Si–Ge bond cleavage in Si(OH)3-GeH3 (a cluster model of SiGe) by HF together with H3O⁺ in aqueous solution, microsolvated by 3 additional H2O, c(preassociated etchant) = 1 mol/L, associative path / LC-ωPBE-D3(BJ)/SMD//B3LYP-D4 (remark: this method missed its lab check; ωB97M-V's barriers for Ge and SiGe are far above those from measured etch rates) / Gibbs free energy barrier at 25 °C (largest rise from the reactants or any preceding minimum): 96.6 kJ mol⁻¹ / lg(k/s⁻¹) per bond from Eyring theory at 25 °C and c(preassociated etchant) = 1 mol/L: -4.1
the aqueous cleavage of the Si-N bond of Si(OH)3-NH2 (a cluster model of silicon nitride) by water (helped by H2PO4⁻), 3 further explicit waters, etchant at 1 mol/L, an alternative to the lowest path found, associative path / ωB97M-V/C-PCM//B3LYP-D4 (remark: this method missed its lab check; ωB97M-V's Si-N barriers are far below those from measured etch rates) / Gibbs free energy barrier at 25 °C (largest rise from the reactants or any preceding minimum): 40.4 kJ mol⁻¹
H3PO4-assisted hydrolysis of the Si-O bond in the Si(OH)3-OSi(CH3)3 cluster model of a silylated oxide or low-k film, in aqueous solution, explicit solvation by 3 further H2O, 1 mol dm⁻³ etchant, by an associative mechanism / ωB97M-V/SMD//B3LYP-D4 (remark: this method missed its lab check) / Gibbs free energy barrier at 25 °C (largest rise from the reactants or any preceding minimum): 82.2 kJ mol⁻¹ / per-bond log10 TST rate (rate in s⁻¹) for 1 M etchant at T = 25 °C: -1.6 / log10 k_Eyring (second order, per bond, k in L mol⁻¹ s⁻¹, dilute limit, 25 °C): -1.6
the aqueous cleavage of the In-As bond of In(OH)2(H2O)-AsH2 (a cluster model of InAs) by OH⁻, 1 further explicit water, etchant at 1 mol/L, an alternative to the lowest path found, hydrolysis / ωB97M-V/SMD//B3LYP-D4 (remark: this method missed its lab check; the metal has fewer neighbors than in many solids, so may react far more easily than its film; the metal may hold too few waters; with so few waters the barrier may be far off; ωB97M-V's barriers on metals are below measured ones) / Gibbs free energy barrier at 25 °C (largest rise from the reactants or any preceding minimum): 111.7 kJ mol⁻¹
aqueous Si(OSiH3)2(OH)-OH + H2PO4⁻ reaction (Si–O cleavage, SiO2 cluster model), with 3 extra explicit water molecules and 1 M etchant, via an associative route other than the lowest route identified / ωB97M-V/SMD//B3LYP-D4 (remark: this method missed its lab check) / Gibbs free energy barrier at 25 °C (largest rise from the reactants or any preceding minimum): 55.0 kJ mol⁻¹
the aqueous oxidation of the Si-H bond of SiH2(SiH3)-H (a cluster model of silicon) by H2O2 with F⁻, 3 further explicit waters, etchant at 1 mol/L, its parts already together, an alternative to the lowest path found, multistep oxidation / DLPNO-CCSD(T)/CBS//B3LYP-D4 plus ωB97M-V/SMD solvation (remark: this method missed its lab check) / Gibbs free energy barrier at 25 °C (largest rise from the reactants or any preceding minimum): 127.0 kJ mol⁻¹
aqueous Si-N acid hydrolysis of Si(NH2)2(OH)-NHSiH3 (SiN cluster model) with H3O⁺, 1 additional explicit water molecule(s), 1 M etchant, competing associative route other than the lowest path found / ωB97M-V/C-PCM//B3LYP-D4 (remark: this method missed its lab check; with so few waters the barrier may be far off; ωB97M-V's Si-N barriers are far below those from measured etch rates) / Gibbs free energy barrier at 25 °C (largest rise from the reactants or any preceding minimum): 110.4 kJ mol⁻¹
aqueous MoO2(OH)-OMoO2OH + HF2⁻ reaction (Mo–O cleavage, MoO3 cluster model), 2 additional explicit water molecules, 1 M etchant, pathway in which the metal first binds the incoming group / PBE0-D3(BJ)/SMD//B3LYP-D4 (remark: this method missed its lab check; the metal has fewer neighbors than in many solids, so may react far more easily than its film; the metal may hold too few waters; ωB97M-V's barriers on metals are below measured ones; forms with a further bridge, which can be much lower, were left out) / Gibbs free energy barrier at 25 °C (largest rise from the reactants or any preceding minimum): 27.7 kJ mol⁻¹ / per-bond log10 TST rate (rate in s⁻¹) for 1 M etchant at T = 25 °C: 7.9